Calculated properties

Sn₂AuAg₄In₅ (Cm) / GGA-PBEsol (remark: doubtful: the cell and its end members may not have kept one structure) / mixing enthalpy with respect to Cm Au₃Ag₄In₅ and Cm Sn₃Ag₄In₅: 23.66 meV/atom